Computed values

monoclinic GaIn₆Sn₂ (C2/m, #12), neutral Sn vacancy, 27-atom cell by r2SCAN => electronic density of states near the Fermi level (within about 0.4 eV) 0.461 states/eV per atom
Pt3Al (I4/mcm), Co substituting for Al, 1 in 8 by HSE06 (remark: doubtful: the run may have ended in a false, metastable or unconverged electronic or spin state) => electronic density of states near the Fermi level (within about 0.4 eV) 0.426 states/eV per atom, spin polarization near the Fermi level -5.54 %
tetragonal Mg₁₄ScY (P4/mmm, #123) by PBEsol => electronic density of states near the Fermi level (within about 0.4 eV) 0.516 states/eV per atom
Ba2SrTaO6 (P21/c), F substituting for O (site 2 of 3), 1 in 24 by HSEsol => electronic density of states near the Fermi level (within about 0.4 eV) 0.524 states/eV per atom